First-principles data

TeOF<sub>2</sub> in P2<sub>1</sub>, monoclinic
functional: r2SCAN+rVV10 and r2SCAN
remark: signs depend on the cell's orientation
piezoelectric stress coefficient (e14): -0.20 C/m²
piezoelectric stress coefficient (e16): 0.20 C/m²
piezoelectric stress coefficient (e21): 0.15 C/m²
piezoelectric stress coefficient (e22): -0.58 C/m²
piezoelectric stress coefficient (e23): 0.00 C/m²
piezoelectric stress coefficient (e25): -0.47 C/m²

Na(H<sub>3</sub>PO<sub>4</sub>)(HSO<sub>4</sub>) in P2<sub>1</sub>, monoclinic
functional: r2SCAN+rVV10 and r2SCAN
remark: signs depend on the cell's orientation
piezoelectric stress coefficient (e14): -0.14 C/m²
piezoelectric stress coefficient (e16): 0.30 C/m²
piezoelectric stress coefficient (e21): 0.33 C/m²
piezoelectric stress coefficient (e22): 0.56 C/m²
piezoelectric stress coefficient (e23): 0.03 C/m²
piezoelectric stress coefficient (e25): -0.17 C/m²

Cu<sub>2</sub>CdSiTe<sub>2</sub>S<sub>2</sub> in Fmm2, orthorhombic
functional: r2SCAN
remark: signs depend on the cell's orientation
piezoelectric stress coefficient (e15): -0.18 C/m²
piezoelectric stress coefficient (e24): 0.21 C/m²
piezoelectric stress coefficient (e31): -0.01 C/m²
piezoelectric stress coefficient (e32): 0.09 C/m²
piezoelectric stress coefficient (e33): 0.21 C/m²

MgInCrO<sub>4</sub> in P4<sub>1</sub>22, tetragonal
functional: r2SCAN+U and HSE06
remark: signs depend on the cell's orientation
piezoelectric stress coefficient (e14): -0.03 C/m²